First-principles data

TiN(100) (clean surface), O atom (bonded to H and C; donating an H bond to N) of intact adsorbed acetic acid, θ = 0.86 nm⁻² by RPBE ΔSCF on r2SCAN+rVV10 geometries (remark: not checked against measurements; the hole is probably overscreened in this small cell) → binding-energy shift ΔEb of the O 1s photoemission peak after adding the work function of the surface without adsorbates, taking O attached to H and C in gas-phase AcOH as zero -3.79 eV
Y5Ge4 in Cmce, r2SCAN structure, axes b < c < a by r2SCAN with spin–orbit coupling + Boltzmann transport with a constant mean free path (remark: not checked against measurements) → transverse orbital magnetoresistance Δρ/ρ at Bλ = 100 T nm (averaged over three axes) 1.4 %, transverse orbital magnetoresistance Δρ/ρ at Bλ = 1000 T nm (averaged over three axes) 44 %, ordinary (orbital) longitudinal magnetoresistance averaged over three axes at a field–mean-free-path product of 100 T nm 0.88 %, ordinary (orbital) longitudinal magnetoresistance averaged over three axes at a field–mean-free-path product of 1000 T nm 20 %
Sr and Zr co-doped wurtzite GaN (12.5% and 12.5% of cation sites, respectively), zero pressure, one Ga36Sr6Zr6N48 SQS by HSE06 (remark: not checked against measurements) → c-axis longitudinal acoustic velocity with piezoelectric stiffening 6.75 km/s
gaseous SnH3(tBu), name: (tert-butyl)trihydridotin by ωB97M-V//ωB97X-D3(BJ) (remark: not checked against measurements; the ion is at best metastable) → adiabatic electron affinity (AEA) -0.43 eV, vertical detachment energy of the anion 0.91 eV
In_6 adsorbed on a 2D h-BN monolayer, lowest-energy structure found, unreacted with the surface by rev-vdW-DF2 (remark: the same calculation in r2SCAN+rVV10 missed its lab check) → binding energy per atom relative to isolated adatoms (positive = bound) 1.32 eV, reaction energy for cluster(N) → cluster(N−1) + isolated adatom, all adsorbed 2.09 eV, cohesive energy per atom of the adsorbed cluster, including its bonding to the surface, vs. free atoms (positive = bound) 1.62 eV, energy cost of dividing into two surface-bound clusters with 4 and 2 atoms 2.36 eV, energy cost of dividing into two surface-bound clusters with 3 and 3 atoms 2.90 eV
amorphous oxide with a metal composition of In:Ga:Zn = 4:2:3, O atom (neighbours Ga at 1.87 Å (which has 3 O), Zn at 2.07 Å (5 O), In at 2.12 Å (6 O), In at 2.31 Å (6 O); 3.12 Å from the defect) at an O vacancy (charge +1; the missing O was bonded to 1 In, 1 Ga and 1 Zn; nearest metals Ga at 1.9 Å, Zn at 2.3 Å, In at 2.6 Å, Zn at 3.0 Å and In at 3.5 Å) by r2SCAN (remark: a learned potential made the glass; it may ionize in a larger cell; this form is never the stable one in HSE06) → local s spin magnetization inside the PAW sphere 0.005 electrons, p spin population ρp inside the atom's PAW sphere 0.046 electrons
dissociative ionization of gas-phase Si(O)H(OH) by electron impact to give SiH(OH)⁺ + O + 2e⁻ by r2SCAN-D4//ωB97X-D3(BJ) (remark: not checked against measurements) → thermodynamic threshold energy at 0 K 14.93 eV
reaction S(NH2)2(g) → H2NS(g) + NH2(g) by B2GP-PLYP-D3(BJ)//ωB97X-D3(BJ) (remark: not checked against measurements) → dissociation energy at 0 K 2.42 eV
an isolated pair of neutral Na and Se atoms, lowest electronic state found, head-on collision, by centre-of-mass energy by scalar-relativistic Hartree-Fock (remark: not checked against measurements) → classical turning point at 1 eV 1.963 Å, classical turning point at 3 eV 1.786 Å, classical turning point at 10 eV 1.502 Å, classical turning point at 30 eV 1.185 Å, classical turning point at 100 eV 0.894 Å, classical turning point at 300 eV 0.678 Å
gaseous SeO2F, name: fluorodioxoselenium by ωB97X-D3(BJ) → E_ZPE 0.214 eV
the reaction Al(CH3)2ClF* + RuF4* → Ru(CH3)F4* + Al(CH3)ClF* on Al-terminated RuAl(100) by RPBE//rev-vdW-DF2 (remark: the barrier may be too low, as DFT didn't follow the whole path) → activation barrier with respect to the separately adsorbed reactants 1.39 eV
densified vitreous SiO2, one CO molecule, at the transition state in the bottleneck of one simulation cell, within a ring of 7 Si and 7 O, centered 2.03 Å from the nearest atom of the unperturbed glass, shortest contact C···O 2.41 Å by r2SCAN+rVV10 (remark: the glass is a bond-switching model) → net molecular charge (Bader) -0.04 e, guest molecule bond length 1.142 Å, Δr_max of the host atoms 0.63 Å, ΔE_strain of the amorphous host 0.88 eV
zb-AlN:Mg,Hf with Mg on 4.17% and Hf on 4.17% of cation sites, zero pressure, one Al44Mg2Hf2N48 SQS by r2SCAN+rVV10 (remark: not checked against measurements) → lattice parameter a 4.403 Å
(Y, Sb) co-doped rutile TiO2 with 1 Y and 1 Sb on Ti sites in 8 formula units, most stable of the configurations tested, unstressed C2 structure, axes as in ideal rutile with a ≤ b by LDA (remark: the same calculation in PBEsol on the r2SCAN+rVV10 structure missed its lab check) → optical dielectric constant along the a axis 6.06, ε∞ along b 6.06, clamped-ion dielectric constant in the c direction 6.84
ZnCl adsorbate on Co(0001) by rev-vdW-DF2 → minimum bond length from adsorbed-species zinc to surface cobalt 2.51 Å, Zn–Cl bond length in the adsorbate 2.12 Å
gaseous Rh(PMe3)⁺, triplet, cation of: (trimethylphosphine)rhodium by B2GP-PLYP-D3(BJ)//ωB97X-D3(BJ) (remark: the singlet is spin-contaminated, so the true gap may differ much) → triplet-to-singlet electronic energy change 0.24 eV